Calculated properties

Within r2SCAN+rVV10, triclinic Cd(CH4N2S)2(SCN)2·2H2O [P-1] is found to have an elastic modulus c45 of -0.2 GPa, an elastic modulus c46 of 0.8 GPa and an elastic modulus c56 of -2.3 GPa.

orthorhombic BaNi2P2 [Fddd] was studied in r2SCAN, where its lightness (L*) equals 70, its a* value equals 6, its yellowness (b*) equals 18 and its chroma C* equals 19.

hexagonal AuGeLa [P63mc] was studied in HSE06, where its theoretical E_gap with SO coupling equals 0.00 eV.

Within r2SCAN, tetragonal Nb2O6SrTa2 [P4/mmm] is found to have a rigidity modulus of 125 GPa, a Young's modulus of elasticity of 315 GPa, a lateral contraction ratio ν of 0.26, a crystallographic density Dx of 8.68 g/cm3, a bulk modulus −V(∂P/∂V) of 215 GPa and a universal anisotropy index A^U of 0.46.